| Formula | Space group | Method | AMSET hole drift mobility at T = 600 K [cm²/(V s)] | AMSET power factor S²σ at optimal hole doping at 600 K [μW/(cm K²)] | AMSET thermopower at 600 K for 10¹⁹ cm⁻³ hole doping [μV K⁻¹] | ZT_max (p-type, T = 600 K, κ_ph assumed) | μ_h (AMSET, 600 K, second-best axis) [cm²/(V s)] | 1/τ_POP (holes, pure crystal, 600 K) [per ps] |
|---|---|---|---|---|---|---|---|---|
| AgAu2CuSi2Te8Zn2 | P2, #3 | AMSET without the carriers' screening of phonons (r²SCAN's bands fitted to HSE06's, with spin-orbit coupling) | 70 | 17.2 | 329 | 0.70 | 69 | 52.4 |
| β-InSe | P63/mmc | AMSET without the carriers' screening of phonons (r²SCAN's bands fitted to HSE06's, with spin-orbit coupling) | 39 | 7.9 | 324 | 0.39 | 10 | 115.0 |